DFT results

crystal, space group, theory, remark, bulk over shear modulus, longitudinal sound speed [km/s], transverse sound speed [km/s], mean sound speed [km/s], Debye temperature [K], minimum lattice thermal conductivity [W/(m K)]
Mg5Rh4Cu, P4/mmm, r²SCAN, "metallic, and in good metals electrons carry most of the heat", 1.90, 5.41, 3.01, 3.35, 406, 1.1
Ba2Al2As3 (barium aluminum arsenide), C2/m, r²SCAN+rVV10, "metallic, and in good metals electrons carry most of the heat", 2.19, 3.83, 2.04, 2.28, 224, 0.48
ScMgAu2Zn2, P-3m1, r²SCAN, "metallic, and in good metals electrons carry most of the heat", 2.58, 3.93, 1.99, 2.23, 255, 0.65
Y2ScAuN (yttrium scandium gold nitride), P4/mmm, r²SCAN, "metallic, and in good metals electrons carry most of the heat", 1.58, 5.23, 3.07, 3.40, 374, 0.86
Al2P4S13, P-1, r²SCAN+rVV10, -, 1.75, 3.79, 2.16, 2.40, 251, 0.55
La2Ge2Te, R-3m, r²SCAN+rVV10, "metallic, and in good metals electrons carry most of the heat", 2.52, 3.84, 1.96, 2.19, 215, 0.47
Y-Ga-Al compound Y3Ga2Al7, Cmmm, r²SCAN, "metallic, and in good metals electrons carry most of the heat", 1.45, 6.08, 3.64, 4.03, 444, 1.0
Zr3BiTe, P21/m, r²SCAN+rVV10, "metallic, and in good metals electrons carry most of the heat", 1.81, 4.04, 2.28, 2.54, 260, 0.57